formula & symmetry & functional & remark & result \\
\hline
C₁₆H₁₂N₂O₅Zn & P2₁ & HSE06 & - & calculated least direct gap 3.63 eV; calculated band gap with spin-orbit coupling 3.63 eV \\
Gd₂GeWO₈ & I4̄ & r²SCAN shifted to the HSE06 gap & - & refractive index at 589 nm (across c) 2.11; refractive index at 589 nm (along c) 2.04 \\
LaAu₅Ge₂ & Immm & r2SCAN & - & unscreened plasma energy of free electrons 4.56 eV; least unscreened plasma energy over polarisations 4.37 eV; lowest plasmon 11.10 eV; plasmonic quality −ε1/ε2 at 633 nm 0.13; sunlight absorbed by an opaque piece 42 %; daylight through a 10 nm film 27 % \\
Y5Ni2Te2 & Cmcm & r²SCAN+rVV10 & - & field gradient Vzz (Te) 4.27 ×10²¹ V/m²; field gradient's asymmetry (Te) 0.17 \\
YMgPtCu & F4̄3m & r2SCAN & - & formation energy -0.7 eV per atom \\
Ni₈Rh₆Zn & P1̄ & r2SCAN & - & electrons per atom (filled shells, Ni 3d) 8.7; band centre from the Fermi level (filled shells, Ni 3d) -2.20 eV; electrons per atom (filled shells, Rh 4d) 8.4; band centre from the Fermi level (filled shells, Rh 4d) -2.98 eV; electrons per atom (filled shells, Zn 3d) 10; band centre from the Fermi level (filled shells, Zn 3d) -7.30 eV \\
LaV₂O₆(IO₃) & Pbcm & r2SCAN & - & electrons per atom (filled shells, I 5p) 2.2; band centre from the valence band top (filled shells, I 5p) -4.86 eV; electrons per atom (filled shells, O 2p) 4.8; band centre from the valence band top (filled shells, O 2p) -2.08 eV \\
Ag5Au3S4 & P1 & r2SCAN & - & distance to the next valence band 0.15 eV \\
RbAgThTe₃ & Cmcm & r²SCAN+rVV10 & - & electrons per atom (filled shells, Rb 4p) 6.0; band centre from the valence band top (filled shells, Rb 4p) -11.03 eV; electrons per atom (filled shells, Ag 4d) 9.9; band centre from the valence band top (filled shells, Ag 4d) -3.96 eV; electrons per atom (filled shells, Th 6d) 2.5; electrons per atom (filled shells, Th 5f) 0.6 \\
CaCu₂In₉ & I4₁/amd & r2SCAN & - & reflectance (450 nm) 79 %; reflectance (550 nm) 80 %; reflectance (633 nm) 80 %; reflectance (650 nm) 80 % \\
Rb₅TlF₆ & C2/m & r2SCAN & - & energy above hull 8 meV/atom; cohesive energy 3.62 eV/atom; density 4.65 g/cm³; formation energy with spin-orbit coupling -2.683 eV/atom \\
LaScPt2Sn2 & P-3m1 & r2SCAN & - & electrons per atom (filled shells, Pt 5d) 9.0; band centre from the Fermi level (filled shells, Pt 5d) -3.49 eV; electrons per atom (filled shells, Sn 5s) 1.4; band centre from the Fermi level (filled shells, Sn 5s) -7.99 eV; electrons per atom (filled shells, Sn 5p) 3.0; band centre from the Fermi level (filled shells, Sn 5p) -2.99 eV \\
Sr2Pt3Al4Ge & P-4m2 & r2SCAN & - & resistivity times mean free path along worst axis 60.2 ×10⁻¹⁶ Ω m² \\
Ba2VO4 & P21/c & r²SCAN+U & - & elastic constant (C11) 103 GPa; elastic constant (C12) 44.9 GPa; elastic constant (C13) 47.4 GPa; elastic constant (C22) 145 GPa; elastic constant (C23) 47.9 GPa; elastic constant (C33) 105 GPa \\
Mg₅Au₃Zn & P6₃/mcm & r2SCAN & - & states at the Fermi level per eV per atom of its element (Au 5d) 0.036; states at the Fermi level per eV per atom of its element (Zn 3d) 0.004 \\
Ba₂PrSbO₆ & Fm3̄m & HSE06 & 4f levels left out & calculated band gap 5.7 eV \\
CaZn₂Ge₂ & I4/mmm & r2SCAN & - & absorption of a small sphere in water (400 to 700 nm) 9.2 μm²/μm³; absorption of a small sphere in water (700 to 1350 nm) 4.7 μm²/μm³ \\
Sr2VO(AsO4)2 & Cc & r²SCAN+U shifted to the HSE06 gap & - & onset of direct absorption at 1 per μm 4.47 eV; calculated onset above band gap 1.23 eV; onset of direct absorption at 10 per μm 5.46 eV; direct absorption at 589 nm 0.00 per μm; efficiency of an ideal solar cell 0.5 μm thick by direct absorption 0.7 % \\
Pd₃BiSb₂ & Cmcm & r2SCAN & - & quadrupole coupling size (Sb) 45.4 MHz; highest NQR line (Sb) 13.3 MHz \\
Y₆Pt₅Au & Cmmm & r2SCAN & - & nearest neighbours (Y–Pt) 3.00 Å; nearest neighbours (Y–Au) 3.05 Å \\
Cs₂KTiF₆ & Immm & r²SCAN+U & - & density 4.11 g/cm³ \\
Pt3Sb & I4/mmm & r2SCAN & - & electrons per atom (filled shells, Pt 5d) 9.1; band centre from the Fermi level (filled shells, Pt 5d) -3.41 eV; electrons per atom (filled shells, Sb 5s) 1.7; band centre from the Fermi level (filled shells, Sb 5s) -10.11 eV; electrons per atom (filled shells, Sb 5p) 3.0; band centre from the Fermi level (filled shells, Sb 5p) -5.58 eV \\
Pt₄Zn₃In & I4/mmm & r2SCAN & - & electrons per atom (filled shells, In 5p) 2.6; band centre from the Fermi level (filled shells, In 5p) -4.75 eV \\
LaNiPdSnSb & P4/nmm & r2SCAN & - & bulk modulus 104 GPa \\
PbLa₂Cl₈ & C2/m & r²SCAN+rVV10 & - & formation energy -2.4 eV per atom \\
Ba₂NbN₃ & Cmce & HSE06 & - & calculated least direct gap 2.90 eV; calculated band gap with spin-orbit coupling 2.90 eV \\
K₂NaTlAs₂ & Ibam & r²SCAN+rVV10 & - & electron mass (along a) 0.43 m_e; electron mass (along b) 0.85 m_e; electron mass (along c) 0.90 m_e \\
Rb2TlAgCl4 & Cmcm & r²SCAN+rVV10 & - & electrons per atom (filled shells, Rb 4p) 6.0; band centre from the valence band top (filled shells, Rb 4p) -8.87 eV; electrons per atom (filled shells, Tl 6s) 2.0; band centre from the valence band top (filled shells, Tl 6s) -3.23 eV; electrons per atom (filled shells, Tl 6p) 0.7; electrons per atom (filled shells, Ag 4d) 9.9 \\
CsLiThTe3 & Cmcm & HSE06 & - & calculated least direct gap 2.36 eV; calculated band gap with spin-orbit coupling 2.05 eV; calculated least direct gap with spin-orbit coupling 2.17 eV \\
CdClF & R3̄m & r²SCAN+rVV10 & - & electrons per atom (filled shells, Cd 4d) 10; band centre from the valence band top (filled shells, Cd 4d) -5.93 eV; electrons per atom (filled shells, Cl 3p) 5.6; band centre from the valence band top (filled shells, Cl 3p) -1.07 eV; electrons per atom (filled shells, F 2p) 5.8; band centre from the valence band top (filled shells, F 2p) -2.79 eV \\
Ni₅Pd₂ & Ibam & r2SCAN & - & volume 12 Å³ per atom \\
K₆TlF₁₂ & R3̄ & r2SCAN & - & electron mass (in the ab plane) 17 m_e; electron mass (along c) 15 m_e \\